With PBE, we obtain for intermetallic Ba7V6Al7 [P-3m1, trigonal] an enthalpy of formation of 0.26 eV atom⁻¹.
Calculations on TlFeW2O8 (thallium iron tungsten oxide) [P2/c, monoclinic] with PBE+U yield an enthalpy of formation of -1.95 eV atom⁻¹.
With PBE, we obtain for Zr7P4O8 [P-1] an enthalpy of formation of -2.35 eV atom⁻¹.
Calculations on intermetallic NbW [Pm-3m, cubic] with PBE (remark: doubtful: it includes the strain energy of another functional's geometry) yield an enthalpy of formation of -0.04 eV atom⁻¹.
With r2SCAN, we obtain for Cu2Te [C2/c] (remark: doubtful: it includes the strain energy of another functional's geometry) an enthalpy of formation of 0.11 eV atom⁻¹. In the lab, Cu2Te (phase not stated) shows a formation enthalpy of -10 kcal/mol (298 K).
With optB88-vdW, we obtain for PtSn3S5Se3 [Pm] an enthalpy of formation of -0.43 eV atom⁻¹.
With r2SCAN, we obtain for intermetallic GdY [R-3m, rhombohedral] (remark: not the ground state; doubtful: it includes the strain energy of another functional's geometry) an enthalpy of formation of 0.06 eV atom⁻¹.
With rev-vdW-DF2, we obtain for a sheet of MgSiS3 an enthalpy of formation of -0.68 eV atom⁻¹.
With optB86b-vdW, we obtain for RuBC [P63mc, hexagonal] (remark: doubtful: it includes the strain energy of another functional's geometry) an enthalpy of formation of 0.24 eV atom⁻¹.
Calculations on Ni2SeO [P4/mmm, tetragonal] with PW91 (remark: doubtful) yield an enthalpy of formation of 0.02 eV atom⁻¹.
With LDA, we obtain for PbHgSSe [R3m, rhombohedral] an enthalpy of formation of -0.21 eV atom⁻¹.
With vdW-DF-cx, we obtain for InAlO3 (indium aluminum oxide) [I4/mcm, tetragonal] (remark: doubtful: it includes the strain energy of another functional's geometry) an enthalpy of formation of -2.42 eV atom⁻¹.